pristine Ir(111), ordered monolayer of the phosphonic acid C6H2F5O3P (R-PO(OH)2 → RPO3H* + ½ H2, R = pentafluorophenyl), areal density 3.93 nm⁻², 2-molecule supercell by rev-vdW-DF2 (remark: not checked against measurements) → substrate work function before coating 5.79 eV
pristine Cu(100), ordered monolayer of the thiol C6HF5S (R-SH → RS* + ½ H2, R = pentafluorophenyl), areal density 2.63 nm⁻², 1-molecule supercell by BEEF-vdW on rev-vdW-DF2 geometries (remark: not checked against measurements) → substrate work function before coating 4.74 eV
pristine Al(111), ordered monolayer of the alkyne C12H5F17 (R-C≡CH → RCC* + ½ H2, R = 1H,1H,2H,2H-perfluorodecyl), areal density 2.9 nm⁻², 1-molecule supercell by rev-vdW-DF2 (remark: not checked against measurements) → substrate work function before coating 4.24 eV
clean RuO2(110) surface, ordered monolayer of the amine C6H7N (R-NH2 → RNH2*, R = phenyl), areal density 3.4 nm⁻², 2-molecule supercell by optB88-vdW on rev-vdW-DF2 geometries (remark: not checked against measurements; r2SCAN+rVV10's magnetism here may be an artefact; noisy by about 0.05 eV) → substrate work function before coating 5.76 eV